[PET-OMat-S (machine-learned potential)] InGaAsSb (11-20) surface in R3m, 8.8 Å film: surface energy γ = 0.29 J/m²
[DFT-PBE] Cr5W2 (110) surface in C2/m, 12.0 Å film (remark: doubtful: it includes the strain energy of another functional's geometry): surface energy γ = 3.45 J/m²
[DFT-PBEsol] chalcopyrite copper aluminum disulfide (110) surface, 7.5 Å film (remark: doubtful: it includes the strain energy of another functional's geometry): surface energy γ = 0.61 J/m²
[DFT-PBE] rock-salt SrS in Fm-3m, (001) surface, 8.9 Å film (remark: doubtful: it includes the strain energy of another functional's geometry): surface energy γ = 0.35 J/m²
[DFT-PBEsol] AlAg (11-20) surface in P-6m2, 5.8 Å film: surface energy γ = 1.05 J/m²
[PET-OMat-S (machine-learned potential)] Fe2PtCo in Pmmm, (110) surface, 8.5 Å film: surface energy γ = 1.82 J/m²
[WC] MnP-type chromium phosphide (001) surface, 11.8 Å film (remark: doubtful: it includes the strain energy of another functional's geometry): surface energy γ = 2.59 J/m²
[MACE-MPA-0 (machine-learned potential)] GaBSb2 (11-20) surface in P3m1, 6.0 Å film: surface energy γ = 0.21 J/m²
[WC] zirconium titanate (010) surface in P2_1/m, 3.6 Å film (remark: doubtful: it includes the strain energy of another functional's geometry): surface energy γ = 0.64 J/m²
[DFT (r2SCAN)] Pd2SiGe (010) surface in Pmc2_1, 6.2 Å film: surface energy γ = 1.55 J/m²
[DFT-PBEsol] InAlN2 in P3m1, (11-20) surface, 5.0 Å film: surface energy γ = 1.67 J/m²
[DFT (r2SCAN)] orthorhombic magnesium silicon nitride (010) surface in Pna2_1, 6.5 Å film: surface energy γ = 2.17 J/m²
[DFT-PBE] ilmenite-type MgSnO3 in R-3, (11-20) surface, 7.9 Å film (remark: doubtful: it includes the strain energy of another functional's geometry): surface energy γ = 1.56 J/m²
[DFT (r2SCAN)] HfTaN2 in P-6m2, (11-20) surface, 4.5 Å film (remark: doubtful: it includes the strain energy of another functional's geometry): surface energy γ = 2.56 J/m²
[PET-OMAD-S (machine-learned potential)] AlScN2 (110) surface in P4/mmm, 6.5 Å film: surface energy γ = 1.19 J/m²
[MACE-MPA-0 (machine-learned potential)] Al3GaN4 (010) surface in Cm, 7.8 Å film: surface energy γ = 1.96 J/m²